DFT results

gas-phase negative ion formation via e⁻ + IrO2F → IrOF⁻ + O was studied in ωB97M-V//ωB97X-D3(BJ) (remark: not checked against measurements), where its thermochemical threshold E_th(0 K) equals 1.56 eV.

Within RPBE//r2SCAN+rVV10, the reaction SnCl4(g) → SnCl3* + Cl* (dissociative adsorption; the two halves go to the two atoms of one dimer) at whichever two nearby dimer atoms give the lowest path (bare Si and bare Si) on clean (001) surface of silicon with 2×1 periodicity (2.36 nm² cell) (remark: not checked against measurements) is found to have an E_rxn (product vs. separated reactants) of -2.42 eV.